First-principles data

a 2-atom Pd cluster on monolayer 1T-SnS2, lowest form found, unreacted with the surface
functional: DFT (PBEsol)
remark: the same calculation in r2SCAN+rVV10 missed its lab check; rests on an intact structure that is metastable against reacting with the surface; the flat form isn't level
per-atom dissociation energy of the supported cluster into isolated adatoms: -0.32 eV
adatom detachment energy (one atom, final state an isolated adatom): -0.64 eV
excess energy per atom relative to the bulk metal: 0.89 eV
cluster binding energy per atom with respect to atoms in vacuum (> 0 if bound): 3.56 eV

reaction Cu(acac)2* → Cu(CH3C(O)CHC(CH2)O)(acac)* + H* on Al-terminated θ-CuAl2(001), acac: acetylacetonate
functional: rev-vdW-DF2
remark: this method missed its lab check; the surface itself rearranges; it probably has a faster way to split
forward barrier Ea,fwd, referenced to the adsorbed reactant: 1.11 eV

ML WSe₂, one impact of a neutral 25 eV Ar atom, at normal incidence, aiming point 0.1 Å from the center of the largest gap between surface atoms, line of incidence 1.81 and 1.94 Å from two surface Se atoms, substrate at 0 K, depths relative to the highest substrate atom, positive into the substrate
functional: r2SCAN molecular dynamics
remark: one trajectory, not a mean
ΔE_pot at 38.2 fs: 16.09 eV
ΔE_pot at 81.4 fs: 15.79 eV
ΔE_pot at 114.5 fs: 19.75 eV
ΔE_pot at 135.7 fs: 18.63 eV
ΔE_pot at 165.3 fs: 11.60 eV
ΔE_pot at 178.7 fs: 9.74 eV

reaction TiCpCl3* + SiI3* → TiCpCl2* + SiClI3* on Si/Ti-terminated Ti5Si3(0001)
functional: r2SCAN+rVV10//rev-vdW-DF2
remark: the same calculation in rev-vdW-DF2 missed its lab check; run without spin, with rev-vdW-DF2's change with spin added; the program warned about an electronic state; the path may rise further; a much lower path may exist; only an estimate, as no saddle converged; further bonds break past the saddle
Ea relative to separately adsorbed reactants: 2.13 eV

amorphous In-Ga-Zn oxide (In:Ga:Zn = 3:2:1), In atom (bonded to 5 O; 3.84 Å from the defect) at an O vacancy holding one H (charge +1; as H on metal; the missing O was bonded to 1 In, 2 Ga and 1 Zn; nearest metals Ga at 1.8 Å, In at 2.0 Å, Ga at 2.6 Å, Zn at 3.1 Å and Ga at 3.2 Å)
functional: DFT (r2SCAN)
remark: not checked against measurements; a learned potential made the glass; without the cell's charged background, about 0.2 eV higher per unit of positive charge; with the core hole its sign may differ
initial-state In 1s binding energy relative to the average for indium in the defect-free film: 0.59 eV
initial-state chemical shift of the In 1s XPS binding energy from the same atom's defect-free value: -0.24 eV

Al3Ti (I4/mmm), randomly placed Ti atoms on Al sites, D022 structure, 6.2 per 100 lattice sites, or 8% of the Al sites, begun with parallel moments, atoms at rest, averaged over directions
functional: r2SCAN + Kubo-Greenwood on PBEsol geometries
remark: this functional tends to overestimate metals' moments; relaxed without spin
residual resistivity ρ_↑ of the spin channel parallel to the initial magnetic moments: 280 micro-ohm cm
ρ0↓ (↓ = spin antiparallel to the starting moments): 260 micro-ohm cm

GeH₄-adsorbed hydroxylated m-HfO₂ (001) surface, 7.6 bridging OH groups/nm², molecular adsorption, coverage 0.95 nm⁻²
functional: RPBE-D3//r2SCAN+rVV10
remark: not checked against measurements
adsorbate binding energy Eb (more negative = stronger binding): -0.33 eV

α-aluminium oxide (No. 167), Zr substitutional on Al complexed with a Ga substitutional on Al, charge 0, spin 1/2, about C1 symmetry, nucleus: Al with 6 O at 1.84 to 2.01 Å, 3.5 Å from the atom with the most spin
functional: DD-PBE0 on HSE06 geometries
remark: this charge is never the stable one; the isotropic part lacks core polarization
a_iso(²⁷Al): 23.0 MHz
²⁷Al anisotropic hyperfine constant b (A∥ = a + 2b): 1.36 MHz

isolated Cu atom adsorbed on the bare (101) facet of anatase TiO₂
functional: HSE06+D3(BJ)//r2SCAN+rVV10
remark: the same calculation in r2SCAN+rVV10 missed its lab check on metal adatoms; the program warned about an electronic state
adsorption energy relative to the free atom (negative = bound): -1.884 eV

Zr(NMe2)4 adsorbed on fluorinated bixbyite In2O3(111), with 3.4 bridging F per nm², molecular adsorption, coverage 0.56 nm⁻²
functional: r2SCAN+rVV10
remark: a bond of the surface opens
shortest N(adsorbate)-In(surface) bond length: 2.29 Å
shortest Zr(adsorbate)-F(surface) bond length: 2.10 Å
maximum change in Zr–N bond length upon adsorption: 0.209 Å
maximum change in C–N bond length upon adsorption: 0.042 Å
maximum change in C–H bond length upon adsorption: -0.012 Å

amorphous In-Ga-Zn-O (In:Ga:Zn = 4:1:1), O atom (bonded to 2 In and 1 Zn at 1.88 to 2.10 Å), defect-free, melt-quenched sample 5
functional: r2SCAN with semicore states
remark: such values missed their lab check; a learned potential made the glass
C_Q(¹⁷O): 6.14 MHz

dissociation of adsorbed SiCl₂F into adsorbed SiCl₂ and adsorbed F on the Si-terminated (021) surface of ZrSi₂ (c < a < b setting)
functional: harmonic transition-state theory on RPBE//rev-vdW-DF2
200 °C forward rate constant, log10(k/s⁻¹): 0.2
300 °C forward rate constant, log10(k/s⁻¹): 2.3
400 °C forward rate constant, log10(k/s⁻¹): 3.8
300 °C reverse rate constant per site at unit coverages, log10(k/s⁻¹): 1.3

perovskite-type BaTiO₃ in which lanthanum replaces 1 of the barium atoms and aluminum replaces 1 of the titanium atoms in 8 formula units, one special quasirandom structure relaxed to zero stress, space group R3m, pseudocubic a ≤ b ≤ c
functional: DFT (LDA)
remark: not checked against measurements
unit cell parameter a: 3.920 Å
cell parameter along the b axis: 3.920 Å
c-axis lattice constant: 3.920 Å
V per formula unit: 60.22 Å3
mean bridging-anion bond angle between neighbouring octahedra: 176.3 degrees

OsAl (Pm-3m), W migration by the vacancy mechanism, on Al's site, paired with a vacancy of Al
functional: RPBE on r2SCAN geometries
remark: not checked against measurements; in the lowest pair an atom of Os has filled the Al vacancy and left its own site empty
solute–vacancy binding energy (positive = attractive): 0.03 eV

triethylgallium adsorbed on clean Ni(111), molecular adsorption, coverage 1.20 nm⁻²
functional: vdW-DF2
remark: the same calculation in r2SCAN+rVV10 missed its lab check; at best metastable, as a reacted form is lower in r2SCAN+rVV10
adsorbate binding energy Eb (more negative = stronger binding): -0.75 eV

an O vacancy with added N near the interface of amorphous Al2O3 on amorphous InGaZnO4, 5.1 Å into the amorphous Al2O3 from interface 2
functional: TASK
remark: one site in one model; the defect moves or rebonds away from this site; a nearby site is lower; a lower state of another sort isn't counted; includes a wider rearrangement of the stack; an unsure charge correction; the same calculation in HSE06 missed its lab check
(+4/0) charge transition level above the a-InGaZnO₄ VBM: 1.40 eV

WC (P-6m2), Cl trapped at a vacancy of C
functional: RPBE on rescaled r2SCAN geometries
remark: not checked against measurements; the small cell strains the interstitial, raising its energy
log10 of the vacancy-to-host-atom ratio at which half of the chlorine is trapped at 100 °C: -98.4
log10 of the vacancy-to-host-atom ratio at which half of the chlorine is trapped at 400 °C: -54.3
log10 of the vacancy-to-host-atom ratio at which half of the chlorine is trapped at 800 °C: -33.8

hexagonal TaN (tantalum mononitride) (No. 189), Zn substitutional on N
functional: DFT (r2SCAN)
remark: not checked against measurements; may not be converged with the cell's size
defect formation energy of dissolved Zn, chemical potentials set by bulk Zn and N₂: 8.17 eV

4H-silicon carbide, Cl substitutional on C complexed with a B substitutional on C, 4H polytype, charge -1, spin 1/2, on the hexagonal site of C and the quasi-cubic site of C, about C1 symmetry, nucleus: Si with 4 C at 1.88 to 1.90 Å and 1 Si at 2.65 Å, 2.65 Å from the atom with the most spin
functional: hybrid DFT (HSE06)
remark: rough, as it's sensitive to the k-mesh; the isotropic part lacks core polarization
smallest-magnitude principal value of the ²⁹Si hyperfine tensor: -26.7 MHz
²⁹Si hyperfine parameter A2 (principal values ordered by magnitude): -26.8 MHz
largest-magnitude principal value of the ²⁹Si hyperfine tensor: -30.3 MHz

cubic GaAl₃P₄ (No. 215), Sr substitutional on Ga, ordered alloy
functional: hybrid DFT (HSE06)
remark: not checked against measurements
ZPL of the conduction-band-to-defect transition (initial charge state 0): 1.65 eV
Franck–Condon shift for electron capture at charge 0: 0.23 eV
average phonon energy for electron capture in charge state 0: 35 meV
classical CC-diagram barrier to nonradiative electron trapping by a defect of charge 0: 2.17 eV
Eem (radiative e⁻ capture, initial charge 0): 1.42 eV
PL band width W(300 K) for electron capture by the 0 state: 0.28 eV

Ga-Zn-O in the amorphous phase (Ga:Zn at. ratio 1:5), Zn atom (with a share of the trapped electrons; neighbours O at 2.00, 2.00 and 2.09 Å; nearest metal Zn at 2.43 Å; 2.25 Å from the defect) at interstitial H (charge -1; as a hydroxyl; nearest metals Zn at 2.2 Å, Zn at 2.4 Å, Zn at 2.4 Å, Zn at 2.4 Å and Zn at 2.8 Å)
functional: DFT (r2SCAN)
remark: a learned potential made the glass; it may ionize in a larger cell; metals trap two of the electrons, and in HSE06 such forms are almost never as stable as charge +1; includes a lasting rearrangement of the glass
additional s electron count in the atom's sphere compared with its defect-free value: 0.11

amorphous Ga-Zn oxide (Ga:Zn = 1:2), O atom (bonded to 2 Ga and 1 Zn at 1.85 to 1.96 Å), defect-free, quenched sample 7
functional: LAK on r2SCAN geometries
remark: such values missed their lab check; a learned potential made the glass
C_Q(¹⁷O): 4.88 MHz

reaction Ti(N(CH3)2)4* → Ti(CH3NCH2)(N(CH3)2)3* + H* on Si-terminated C54-TiSi2(111) precovered with 5.5 I per nm², surface cell area 1.82 nm²
functional: r2SCAN+rVV10//rev-vdW-DF2
remark: the same calculation in rev-vdW-DF2 missed its lab check on clean surfaces' barriers; the barrier may be too high, as the path starts above the reactants' lowest state
forward barrier Ea,fwd, referenced to the adsorbed reactant: 0.76 eV

GaN(10-10), with one F on each top Ga and one H on each top N, etch step *GaF + *NH + HF(g) + HF(g) → *GaF-F + *NH-H + HF(g) (HF splitting its H-F bond over GaF and NH, with a second HF as the proton's relay), 0.99 nm² cell
functional: r2SCAN+rVV10
remark: the saddle covers only a later part of the step; charges from the smooth valence density
Bader charge of the reacting Ga atom at the transition state: 1.83 e
Bader charge of the reacting N atom at the transition state: -1.55 e